Computed values

We ran rev-vdW-DF2 on an ordered monolayer of the carboxylic acid C19H38O2 (R-COOH → RCOO* + ½ H2, R = octadecyl) on pristine (110) face of RuAl (5.32 × 10¹⁴ molecules/cm², 2 per cell) (remark: r2SCAN+rVV10's magnetism here may be an artefact) and found that its number of tail bonds in the gauche conformation is 0 per cell, its mean number of adsorbate–substrate bonds is 2 per molecule, its average distance from the adsorbate's O to the surface Al atoms it is bonded to is 1.89 angstrom and its average distance from the adsorbate's O to the surface Ru atoms it is bonded to is 2.14 angstrom.

When an ordered monolayer of the phosphonic acid C18H39O3P (R-PO(OH)2 → RPO3* + H2, R = octadecyl) on clean Al(111) single-crystal surface (4.15 × 10¹⁴ molecules/cm², 2 per cell) is calculated with rev-vdW-DF2, the number of tail bonds in the gauche conformation is 0 per cell, the mean number of adsorbate–substrate bonds is 3 per molecule and the average distance from the adsorbate's O to the surface Al atoms it is bonded to is 1.86 angstrom.